SnFe3Si (space group R-3m, rhombohedral); DFT (r2SCAN); mass density 7.13 g/cc; decomposition energy (negative if stable) 121 meV per atom; cohesive energy 4.44 eV/atom; density of states at the Fermi level 0.42 per eV per atom
GaZn2Ba3 (space group C2/c, monoclinic); DFT (PBEsol); heat of formation -0.24 eV/atom
Ni4Zn3Si (space group P4/mmm); DFT (r2SCAN); heat of formation -0.32 eV/atom
(100)-oriented samarium iodate surface (space group P2_1/c, monoclinic); DFT (r2SCAN); surface energy γ 0.29 J m-2
(112)-oriented Al2Mn2As surface (space group C2/m, monoclinic); DFT (r2SCAN); E_vac − EF 4.27 eV
Hg3OCl4 (space group P2_13, cubic); hybrid DFT (HSE06); calculated E_gap 2.73 eV
(20-21)-oriented Ir2MoTi3 surface (space group P-3m1, trigonal); DFT (r2SCAN); E_vac − EF 3.92 eV
ZnCa4O5 (space group I4, tetragonal); r2SCAN+rVV10; incompressibility 120 GPa